Computed values

Q: What does HSE06 (relaxed in HSE06) give for self-trapped holes (a peroxide at charge +2) in amorphous InGaZnO4 (cooled at 270 K/ps) (remark: a learned potential made the glass; not checked against measurements, and a related check on crystals missed; the sites that gave a value needn't be typical)?
A: The SD of ε(+2/+1) over sites at the valence band top is 0.09 eV and the SD of ε(+2/+1) − E_VBM over sites at the valence band top is 0.15 eV.